Simulation summary

r²SCAN+rVV10 gives orthorhombic SnZnCu2Te2Se2 [Fmm2] a cell volume per atom of 25 A^3/atom. HSE06 gives ScAl7N8 [Cm] a calculated band gap of 5.4 eV. r2SCAN predicts that a (110)-oriented surface of tetragonal Th3GeO8 [I-42m] has an E_surf of 1.2 J m-2. r2SCAN predicts that a (100)-oriented surface of cubic InPdSb [F-43m] has an E_surf of 0.7 J m-2.